DFT results

MoMnP<sub>2</sub> in #194 by DFT (r2SCAN) → bulk modulus K 147 GPa
CaPt<sub>2</sub>AuSi in #129 by DFT (r2SCAN) → bulk modulus K 134 GPa